Simulation summary

1. rhombohedral Bi3GeSe6(0001) surface [R3]: r²SCAN+rVV10 surface energy 0.23 J/m2
2. rhombohedral Ba3La4O9(01-15) surface [R3]: r2SCAN meta-GGA surface energy 0.76 J/m2
3. AgCd2GaS4 [Cm], (31-1) surface: r2SCAN meta-GGA surface energy 0.38 J/m2
4. orthorhombic Sc3BO6(021) surface [Cmc21]: r2SCAN meta-GGA surface energy 1.07 J/m2